| crystal | symmetry | case | theory | remark | result |
|---|---|---|---|---|---|
| CuReO4 (copper(I) perrhenate) | #62 | - | r2SCAN+U+rVV10 | - | E_f -1.48 eV atom⁻¹ |
| Hf3Si3SbAs2 | #12 | - | DFT (r2SCAN) | - | bulk modulus K 124 GPa |
| C54 titanium digermanide | #70 | (311) face | DFT (r2SCAN) | - | surface energy σ 1.32 J/m^2 |
| Rb8Hg2In5VTe16 | #111 | - | r2SCAN+rVV10 | - | computed electronic band gap 0.62 eV |
| Lu3As5O12 | #1 | (1-10) face, another termination | DFT (r2SCAN) | perhaps lowered by a distortion | surface energy σ 0.98 J/m^2 |
| GeTa13Mo7Se39 | #6 | - | DFT (r2SCAN) | - | modulus of rigidity 23 GPa; Young's modulus E 56 GPa |
| SiS2 | C2/c | - | r2SCAN+rVV10 | - | computed electronic band gap 3.47 eV |
| Cs2SnGeBr6 | #146 | (2-1-13) face | r2SCAN+rVV10 | - | surface energy σ 0.21 J/m^2 |
| SrCaBe2O4 | I-4 | - | r2SCAN+rVV10 | - | mass per unit volume 4.10 g/cm^3; energy relative to the most stable decomposition products 194 meV/atom; cohesive energy 5.82 eV atom⁻¹ |
| ScGaTe2Se | #62 | H_i center | r2SCAN, against HSE06's band edges | - | donor ionization energy 0.70 eV; acceptor level above the VBM 0.88 eV; distance of the deepest charge transition level from the closer band edge 0.70 eV; ΔE_form(H_i, q = +1) at the VBM 0.92 eV |
| BaSiTeO6 | P312 | - | hybrid DFT (HSE06) | - | computed electronic band gap 5.33 eV |
| ZrWTeO8 | #3 | - | hybrid DFT (HSE06) | - | computed electronic band gap 4.43 eV |
| AlNbSe2I5 | #12 | - | rev-vdW-DF2 | - | E_f -0.59 eV atom⁻¹ |
| In17PaMo2TcO36 | #1 | - | DFT (r2SCAN) | - | modulus of rigidity 65 GPa; Young's modulus E 174 GPa |
| Lu-Ni compound LuNi | #221 | - | r2SCAN, from the Fermi surface | - | average plasma frequency 6.64 eV |
| Mn-Al compound Mn5Al8 | #87 | - | DFT (r2SCAN) | - | net magnetic moment μ 1.07 Bohr magnetons per atom |